First-principles data

formula & symmetry & case & method & remark & solution energy of Co under Zr-rich conditions, relative to bulk Co [eV] & solution energy of Co under Si-rich conditions, relative to bulk Co [eV] \\
\hline
Si$_{2}$Zr & #63 & cobalt incorporated on the silicon sublattice (CoSi), most stable of the symmetry-inequivalent sites, chemical-potential limits from the pure elements or the onset of spontaneous vacancies, other compounds neglected & optB86b-vdW on r²SCAN geometries & not checked against measurements & -0.37 & 0.64 \\